1. amorphous SiO2 with 4.1 OH per nm², MoCl5 adsorbed on a full inhibitor layer of benzotriazole (bound by benzotriazole + OH* → C6H4N3* + H2O; 2.1 per nm²), less one molecule per cell,, 1.45 nm² cell, gas at 10 Pa: transition-state theory on HSE06-D3(BJ)//r²SCAN+rVV10 (remark: not checked against measurements; one patch of a glass that a learned potential made; the reference layer relaxed to a lower form; the slab has a lower form; with estimated vibrations) log10 of the equilibrium fractional coverage by the intact molecule, ignoring reactions (400 °C) -6.3
2. bare Ru(0001), tricarbonyl(trimethylenemethane)ruthenium adsorbed on a full inhibitor layer of CF3COOH (bound by CF3COOH → C2O2F3* + ½ H2; 6.3 per nm²), less one molecule per cell,, 1.57 nm² cell, gas at 10 Pa: transition-state theory on r²SCAN+rVV10 (remark: not checked against measurements; with estimated vibrations) log10 of the equilibrium fractional coverage by the intact molecule, ignoring reactions (250 °C) -11.1